a-Al2O3/a-InGaZnO4 stack, O atom (bonded to 4 Al at 1.85 to 1.98 Å; 4.0 Å from the defect's centre; 1.1 Å into the amorphous Al2O3 from the interface) at an O vacancy (charge +2; 5.1 Å into the amorphous Al2O3 from the interface) in a stack by PBEsol ΔSCF on HSE06 geometries (remark: atoms' shifts narrowly missed their lab check; one small model of the interface; includes a wider rearrangement of the stack; not converged with the cell's size) → EB − ⟨EB⟩ for O 1s (average taken inside the amorphous Al2O3 without the defect) 1.69 eV, oxygen 1s chemical shift excluding final-state screening, referred to the average photoemission line inside the amorphous Al2O3 film without the defect 1.73 eV
hydroxylated rutile SnO2(110) (OH_t 4.7 nm⁻², OH_br 4.7 nm⁻²), O atom (in HO2; bonded to O, and to Sn of the surface; accepting an H bond from O) of the adsorbed product of the step OH* + H2O2 → OOH* + H2O, adsorbed at a surface density of 0.78 × 10¹⁴ per cm² by PBEsol ΔSCF on r²SCAN+rVV10 geometries (remark: not checked against measurements; the product may have lower forms) → chemical shift ΔEb of the O 1s photoelectron line, referred to O attached to H and a second O in gas-phase H2O2 -3.65 eV
beta-Ga2O3 in C2/m, Ca on Ga's site next to Zr on Ga's site, charge 0, on the Ga site with 6 O at 1.94 to 2.07 Å, atom: O with 2 Ga at 1.85 to 2.01 Å, 1 Zr at 2.11 Å and 1 Ca at 2.35 Å, 2.1 Å from the defect by PBEsol ΔSCF on r²SCAN geometries (remark: such values missed their lab check) → oxygen 1s core-electron binding energy minus its value at the same site in the defect-free lattice -0.15 eV, O 1s core-level shift with respect to the site-averaged pristine bulk value -0.04 eV
α-cristobalite SiO2(101) with 4.9 single silanols per nm², O atom (in C6H16O4V; bonded to C and V; accepting an H bond from O; one of 2 alike) of the adsorbed product of the step O-VO(OiPr)2* + H2O → O-V(OH)2(OiPr)2* (earlier: VO(OiPr)3 binds at O-H and loses OiPr as iPrOH), coverage 0.61 per nm² by PBEsol ΔSCF on r²SCAN+rVV10 geometries (remark: not checked against measurements; the product may have lower forms) → core-level O 1s binding-energy shift (relative to O bonded to C and V in gaseous VO(OiPr)3) 0.51 eV
Al2O3 on GaN(0001), O atom (bonded to 2 Al at 1.75 to 1.85 Å and 1 Ga at 1.96 Å; 3.9 Å from the defect's centre; 1.1 Å into the amorphous Al2O3 from the interface at the Ga face (0001) of GaN) at an N vacancy (charge +3; 1.5 Å into the GaN from the interface at the Ga face (0001) of GaN) in a stack by r²SCAN ΔSCF on HSE06 geometries (remark: atoms' shifts narrowly missed their lab check; one small model of the interface; the glass has partly ordered; includes a wider rearrangement of the stack; atoms move off their sites) → O 1s binding energy shift with respect to the same atom without the defect 1.82 eV
TiN(111)–orthorhombic Hf0.5Zr0.5O2–TiN(111) sandwich structure with its oxygen content raised by 5.6 atoms/nm², O atom (bonded to 2 Hf at 2.05 to 2.30 Å and 2 Zr at 2.10 to 2.46 Å; 2.5 Å from the defect's centre; 4.1 Å into the orthorhombic Hf0.5Zr0.5O2 from the electrode's outer plane that the polarization points away from) at an O vacancy (4.0 Å into the orthorhombic Hf0.5Zr0.5O2 from the electrode's outer plane that the polarization points away from) in a stack by LAK ΔSCF on r²SCAN geometries (remark: atoms' shifts narrowly missed their lab check; one small model of the interface; the oxide has a head-to-head domain wall; the shift's zero is unsure by a few tenths of an eV) → O 1s core-level binding energy shift, referenced to the mean line 3 to 5.5 Å from the metal in orthorhombic Hf0.5Zr0.5O2 without the defect -0.36 eV
monoclinic HfO2, Co at an interstitial site, charge -1, atom: O with 1 Co at 1.88 Å and 3 Hf at 2.07 to 2.18 Å, 1.9 Å from the defect by HSE06 ΔSCF on r²SCAN geometries (remark: such values missed their lab check) → oxygen 1s core-electron binding energy minus its value at the same site in the defect-free lattice 0.44 eV, O 1s core-level shift with respect to the site-averaged pristine bulk value 0.18 eV
a-HfO2/a-SiO2 stack, O atom (bonded to 1 Si at 1.61 Å and 1 Hf at 2.02 Å with an angle of 149°; 3.3 Å from the defect's centre; 0.2 Å into the amorphous SiO2 from the interface) at interstitial O (charge 0; 0.3 Å into the amorphous HfO2 from the interface) in a stack by PBEsol ΔSCF on HSE06 geometries (remark: atoms' shifts narrowly missed their lab check; one small model of the interface; a lower structure may be missing) → O 1s binding energy shift with respect to the same atom without the defect -0.05 eV, O 1s initial-state shift referenced to the same atom without the defect -0.02 eV, screening part of the defect-induced O 1s core-level shift (same atom, with vs. without the defect) -0.03 eV
HfO2/SiO2/Si0.5Ge0.5(001) (channel strained to Si), O atom (bonded to 2 Si at 1.62 to 1.69 Å with an angle of 141°; 3.4 Å from the defect's centre; 1.0 Å into the amorphous SiO2 from the Si0.5Ge0.5/SiO2 interface at the channel's upper face) at a Si dangling bond (backed by two Si and one Ge) (charge -1; 0.2 Å into the Si0.5Ge0.5 from the Si0.5Ge0.5/SiO2 interface at the channel's upper face) in a stack by r²SCAN ΔSCF on HSE06 geometries (remark: atoms' shifts narrowly missed their lab check; one small model of the interface; the alloy is an ordered stand-in) → O 1s binding energy shift with respect to the same atom without the defect -0.49 eV
Al2SiO5/GaN(0001) stack, O atom (bonded to 1 Si at 1.67 Å and 2 Al at 1.76 to 1.79 Å; 3.1 Å from the defect's centre; 2.3 Å into the amorphous Al2SiO5 from the interface at the Ga face (0001) of GaN) at a Ga dangling bond (backed by three N) with added Cl (charge 0; 0.1 Å into the GaN from the interface at the Ga face (0001) of GaN) in a stack by HSE06 ΔSCF (remark: atoms' shifts narrowly missed their lab check; one small model of the interface; includes a wider rearrangement of the stack) → O 1s binding energy shift with respect to the same atom without the defect 0.66 eV
hexagonal La2O3 in P-3m1, No. 164, H at an interstitial site paired with La-site Al, charge -1, atom: O with 1 Al at 1.79 Å and 3 La at 2.54 to 2.65 Å, 1.8 Å from the defect by HSE06 ΔSCF on r²SCAN geometries (remark: such values missed their lab check) → oxygen 1s core-electron binding energy minus its value at the same site in the defect-free lattice 0.38 eV, O 1s core-level shift with respect to the site-averaged pristine bulk value 0.51 eV